{"compound": "clean h-La2O3(0001) surface", "system": "ordered monolayer of the sulfonic acid C8H18O3S (R-SO3H → RSO3* + H*, R = octyl, H* on a surface anion), surface density 3.74 molecules per nm², 2 in each cell", "method": "rev-vdW-DF2", "remark": "includes a rearrangement of the surface", "N_gauche in the tails [per cell]": 0, "mean number of adsorbate–substrate bonds [per molecule]": 4, "mean d(O_mol–La_surf) [Å]": 2.80}